Computed values

monoclinic CdGe5Br12 (No. 12)
functional: r2SCAN+rVV10
mh* (⊥ ab plane): 1.6 m_e
hole mass along the a-axis: 2.6 m_e
hole effective mass along the b axis: 2.7 m_e

triclinic Ca4Ti3SnSi4O20 (No. 2)
functional: r²SCAN
average QTAIM atomic volume of Ca: 12.0 Å^3
average QTAIM atomic volume of Ti: 6.8 Å^3
average QTAIM atomic volume of Sn: 9.4 Å^3
average QTAIM atomic volume of Si: 2.8 Å^3
average QTAIM atomic volume of O: 14.3 Å^3

monoclinic ScSb3S6 (No. 11)
functional: r2SCAN+rVV10
bandgap pressure coefficient αP: -80.7 meV/GPa
calculated derivative of the band gap with respect to ln V: 2.58 eV
calculated direct-gap volume deformation potential aV: 2.58 eV
bulk modulus (K): 32.0 GPa

monoclinic Rb2Pm2PaS6 (No. 12)
functional: HSE06
remark: 4f levels left out
calculated VBM–CBM gap: 1.9 eV

hexagonal Sc3Ru3GeP2 (No. 189)
functional: r²SCAN
minimum Ru–Ge interatomic distance: 2.48 angstrom
minimum Ru–P interatomic distance: 2.51 angstrom
minimum Sc–P interatomic distance: 2.70 angstrom

C4H12N6NiS2 (P21/c)
functional: r2SCAN+rVV10
hole effective mass along the b axis: 5.1 m_e

monoclinic RbCeBeSe4 (No. 11)
functional: r2SCAN+rVV10
minimum Be–Se interatomic distance: 2.16 angstrom
minimum Ce–Se interatomic distance: 2.79 angstrom
minimum Rb–Se interatomic distance: 3.29 angstrom

orthorhombic Sr2AlVO5 (No. 46)
functional: r2SCAN+U
stiffness coefficient c44: 75.3 GPa
stiffness coefficient c55: 66.8 GPa
stiffness coefficient c66: 74.7 GPa